DFT results

compound & theory & remark & density of the insulating layer [g/cm³] & high-frequency dielectric constant of the insulator \\
\hline
amorphous Si0.8Sc0.2O1.9 on Si & r2SCAN & a learned potential made the glass; this method failed its lab check & 2.397 & 2.375 \\
Zr0.6Y0.4O1.8/GaN stack & r2SCAN & a learned potential made the glass & 5.144 & 4.191 \\
amorphous Si0.7Zn0.3O1.7 on 3C-SiC & r2SCAN & a learned potential made the glass; this method failed its lab check & 2.815 & 2.365 \\
Be0.8Si0.2O1.2/Si stack & r2SCAN & a learned potential made the glass; this method failed its lab check & 2.326 & 2.467 \\
Hf0.8Al0.2O1.9/GaSb stack & r2SCAN & a learned potential made the glass; this method failed its lab check & 7.823 & 3.777 \\
amorphous Dy0.6Ga0.4O1.5 on Si & r2SCAN & a learned potential made the glass; this method failed its lab check & 7.137 & 3.650 \\
Zr0.6Si0.4O1.45N0.36/4H-SiC stack & r2SCAN & a learned potential made the glass & 4.093 & 3.920 \\
Ta0.6Mg0.4O1.9/4H-SiC stack & r2SCAN & a learned potential made the glass & 6.147 & 3.558 \\
Hf0.6Ti0.4O2/MoSe2 monolayer stack & r2SCAN & a learned potential made the glass; this method failed its lab check & 6.734 & 4.366 \\
amorphous Si0.6Y0.4O1.54N0.17 on 4H-SiC & r2SCAN & a learned potential made the glass & 3.484 & 2.921 \\
amorphous Sn0.6Hf0.4O2 on 4H-SiC & r2SCAN & a learned potential made the glass & 7.085 & 3.920 \\
amorphous Hf0.7B0.3O1.59N0.18 on 4H-SiC & r2SCAN & a learned potential made the glass & 7.428 & 3.824 \\
Be0.5Si0.5O1.29N0.14/Si stack & r2SCAN & a learned potential made the glass; this method failed its lab check & 2.327 & 2.439 \\
YO0.91N0.39/InP stack & r2SCAN & a learned potential made the glass; this method failed its lab check & 4.781 & 4.551 \\
B0.5Si0.5O1.5N0.17/GaN stack & r2SCAN & a learned potential made the glass & 2.021 & 2.222 \\
Ga0.8Y0.2O1.5/4H-SiC stack & r2SCAN & a learned potential made the glass & 5.031 & 3.454 \\
Al2Zn2O5/GaN stack & r2SCAN & a learned potential made the glass & 3.774 & 2.977 \\
Sn0.7La0.3O1.85/4H-SiC stack & r2SCAN & a learned potential made the glass & 6.226 & 3.986 \\
In0.7Ti0.3O1.65/GaN stack & r2SCAN & a learned potential made the glass & 5.661 & 4.396 \\
Y0.9Ga0.1O1.5/Si stack & r2SCAN & a learned potential made the glass; this method failed its lab check & 4.953 & 3.749 \\
Si0.6Hf0.4O1.71N0.19/4H-SiC stack & r2SCAN & a learned potential made the glass & 4.622 & 2.876 \\
La0.7Nb0.3O1.8/MoS2 monolayer stack & r2SCAN & a learned potential made the glass; this method failed its lab check & 5.680 & 4.201 \\
Mg0.7In0.3O1.15/4H-SiC stack & r2SCAN & a learned potential made the glass & 4.306 & 3.421 \\
Al0.6La0.4O1.5/MoS2 monolayer stack & r2SCAN & a learned potential made the glass; this method failed its lab check & 4.469 & 3.275 \\
Y0.8Al0.2O1.5/GaAs stack & r2SCAN & a learned potential made the glass; this method failed its lab check & 4.629 & 3.567 \\
Si0.8Ta0.2O2.1/GaSb stack & r2SCAN & a learned potential made the glass; this method failed its lab check & 3.264 & 2.460 \\
Mg0.8Si0.2O1.2/4H-SiC stack & r2SCAN & a learned potential made the glass & 2.799 & 2.654 \\
Zr0.7P0.3O1.31N0.56/WSe2 monolayer stack & r2SCAN & a learned potential made the glass; this method failed its lab check & 4.506 & 4.534 \\
La0.8Al0.2O1.5/4H-SiC stack & r2SCAN & a learned potential made the glass & 5.614 & 3.909 \\
CaGeO3/4H-SiC stack & r2SCAN & a learned potential made the glass & 3.575 & 2.900 \\
La0.8Mg0.2O1.02N0.25/GaN stack & r2SCAN & a learned potential made the glass & 5.625 & 4.624 \\
Y0.9Ca0.1O1.45/GaN stack & r2SCAN & a learned potential made the glass & 4.657 & 3.664 \\